| crystal | symmetry | system | theory | remark | result |
|---|---|---|---|---|---|
| ordered Mg0.4Zn0.6O | I-4m2, tetragonal | +1.5% strain applied along the [001] axis | DFT (PBEsol) | - | strain energy 0.469 meV per atom; uniaxial stress (tension positive) 0.848 GPa |
| ordered Mg0.5Zn0.5O | Cm, monoclinic | biaxial ε_∥ = +1%, (010) plane | rigid-ion Morse (force field) | - | strain energy 1.070 meV per atom; average of the two in-plane principal stresses (tension taken as positive) 1.465 GPa |
| GeBi2Te4 | - | two-dimensional crystal, in-plane ε_xx = ε_yy = -0.8% | DFT (PBEsol) | - | strain energy 0.977 meV per atom; average in-plane stress (tensile positive) -0.882 N/m |
| Al3P2As | Imm2, orthorhombic | uniaxially strained by -2.25% along [001], zero transverse strain | GFN1-xTB (tight binding) | - | strain energy 3.445 meV per atom; uniaxial stress (tension positive) -2.311 GPa |
| ordered Al0.5Ga1.5O3 | R3, rhombohedral | biaxial ε_∥ = -1%, (0001) plane | GFN1-xTB (tight binding) | - | strain energy 1.972 meV per atom; average of the two in-plane principal stresses (tension taken as positive) -3.111 GPa |
| niobium phosphide (NbP) | I4_1md, tetragonal | biaxial ε_∥ = +0.8%, (001) plane | PET-OMAD-S (machine-learned potential) | - | strain energy 1.989 meV per atom; average of the two in-plane principal stresses (tension taken as positive) 2.558 GPa |
| germanium monosulfide (GeS) | R3m, rhombohedral | +1% strain applied along the [0001] axis | DFT (PBEsol) | - | strain energy 0.196 meV per atom; uniaxial stress (tension positive) 0.470 GPa |
| 4H-germanium | - | +3% biaxial strain parallel to (0001), zero out-of-plane strain | BLYP | - | strain energy 16.66 meV per atom; average of the two in-plane principal stresses (tension taken as positive) 3.259 GPa |
| W3MoS2Se6 | P3m1, trigonal | uniaxially strained by +2.4% along [11-20], zero transverse strain | PET-OMat-S+D3(BJ) (machine-learned potential) | - | strain energy 6.386 meV per atom; uniaxial stress (tension positive) 4.306 GPa |
| In2Ga2SeTe3 | Fmm2, orthorhombic | +2.4% biaxial strain parallel to (001), zero out-of-plane strain | DFT (PBEsol) | - | strain energy 6.685 meV per atom; average of the two in-plane principal stresses (tension taken as positive) 1.680 GPa |
| LiCuBr2 | - | sheet, +0.5% uniaxial strain in its plane, at right angles to a shortest lattice vector | MACE-MPA-0 (machine-learned potential) | - | strain energy 0.057 meV per atom; σ_2D (uniaxial, tensile positive) 0.083 N/m |
| WHfO4 | Cmmm, orthorhombic | biaxial ε_∥ = -2.4%, (001) plane | MACE-MPA-0 (machine-learned potential) | doubtful: it relaxed to a cell whose proportions differ from the given one's by over 8% | strain energy 11.21 meV per atom; average of the two in-plane principal stresses (tension taken as positive) -6.108 GPa |
| SnGe3Si2N8 | Pm, monoclinic | biaxial ε_∥ = -1.6%, (001) plane | CHGNet 0.3.0 (machine-learned potential) | - | strain energy 4.466 meV per atom; average of the two in-plane principal stresses (tension taken as positive) -3.462 GPa |
| wurtzite cadmium selenide | - | uniaxially strained by +1% along [0001], zero transverse strain | PET-OMat-S+D3(BJ) (machine-learned potential) | - | strain energy 0.719 meV per atom; uniaxial stress (tension positive) 0.799 GPa |
| Li2BiNbO6 | R3, rhombohedral | biaxial ε_∥ = -1%, (0001) plane | DFT (PBEsol) | - | strain energy 1.701 meV per atom; average of the two in-plane principal stresses (tension taken as positive) -2.127 GPa |
| In7NP3As3 | Imm2, orthorhombic | biaxial ε_∥ = -0.75%, (001) plane | SevenNet-l3i5+D3(BJ) (machine-learned potential) | - | strain energy 0.745 meV per atom; average of the two in-plane principal stresses (tension taken as positive) -0.642 GPa |